Computed values

fragmentation of surface-bound RuH2(PF3)4 into RuH2(PF3)3 and PF3 adsorbates on Al-terminated RuAl(100) after preadsorption of 13.6 × 10¹⁴ H atoms/cm², surface cell area 1.61 nm²
functional: harmonic transition-state theory on r²SCAN+rVV10//rev-vdW-DF2
remark: the same calculation in rev-vdW-DF2 missed its lab check on clean surfaces' barriers; an adsorbed state may be short-lived; it may split as it lands; only an estimate, as no saddle converged; may be too fast, as any rise to the separated fragments isn't counted
lg(k_fwd/s⁻¹) at 200 °C: 6.9
lg(k_fwd/s⁻¹) at 300 °C: 8.2
lg(k_fwd/s⁻¹) at 400 °C: 9.1

a-InGaZnO (In:Ga:Zn = 1:3:2), O atom (bonded to 1 In and 2 Ga; 2.64 Å from the defect) at interstitial H (charge -1; as H on metal; nearest metals Zn at 1.6 Å, Ga at 1.9 Å, Ga at 2.7 Å, Zn at 2.7 Å and Zn at 3.6 Å)
functional: r2SCAN
remark: such values missed their lab check; a learned potential made the glass; usually not the lowest form at this charge
¹⁷O quadrupolar coupling constant C_Q: 3.76 MHz
quadrupolar asymmetry parameter ηQ: 0.58

*SiBrCl2 → *SiBrCl + *Cl on Mo5Si3(110) (Si-terminated)
functional: rev-vdW-DF2
remark: not checked against measurements
ΔE of reaction with adsorbates at infinite separation: -0.84 eV

amorphous InZnO_x (In/Zn = 2/1), O atom (of a hydroxyl; neighbours In at 2.13 Å (which has 6 O), In at 2.16 Å (6 O); H at 0.992 Å; 0.99 Å from the defect) at interstitial H (charge +1; as a hydroxyl; nearest metals In at 2.6 Å, In at 2.7 Å, In at 3.0 Å, In at 3.1 Å and In at 3.1 Å), 1 eV broadening applied, energy calibrant: measured ZnO peak
functional: r²SCAN with half a core hole
remark: such values missed their lab check; a learned potential made the glass; includes a lasting rearrangement of the glass
O K-edge absorption threshold (taken at a cross-section of 0.25 Mb): 532.67 eV
O K-edge absorption centroid position in the 528–548 eV window: 539.97 eV
X-ray absorption peak energy Ep (O K edge, 1st of 2 peaks): 534.3 eV
energy position of oxygen K-edge XANES peak 2 of 2: 540.6 eV

α-MoO3 [Pnma], Au_Mo, chemical potentials referenced to the elemental phases
functional: HSE06
remark: an unsure finite-size correction; a hybrid suits this metal reservoir poorly; not checked against measurements
defect formation energy at the valence band maximum (q = -5): 24.48 eV

NbSi2 [P6222], interstitial O next to a vacancy of Nb
functional: PBEsol + defect scattering theory
remark: not checked against measurements; another form has nearly the same energy
isotropic average of the dilute-limit defect resistivity per at.%: 70.8 μΩ cm per at.%

(101)-oriented α-cristobalite SiO2 with a single-silanol surface concentration of 4.9 × 10¹⁴ cm⁻², Sn atom (in C8H21N2Sn; bonded to 2 N and C, and to O of the surface) of the adsorbed product of the step O-H* + Sn(tBu)(NMe2)3 → O-Sn(tBu)(NMe2)2* + HNMe2, coverage = 0.61/nm2
functional: HSE06 ΔSCF on r²SCAN+rVV10 geometries
remark: its lab check passed, but had no case like this; its calibration, in a metal, may not carry over; the product may have lower forms
Sn 3d5/2 binding energy (referenced to the vacuum level of the adsorbate-free surface, calibrated to one measured line): 492.58 eV

AlSe/HfSe2 bilayer with AlSe in the GaSe structure on top, parallel, AbC AbbA stacking, site letters run upward, cations lowercase and anions uppercase, layers constrained to equal in-plane lattice constants
functional: rev-vdW-DF2
remark: not checked against measurements
potential step (top vacuum minus bottom vacuum): 102.0 mV
interlayer shear mode of rigid layers: 16.1 cm⁻¹
rigid-layer compressional mode frequency: 29.5 cm⁻¹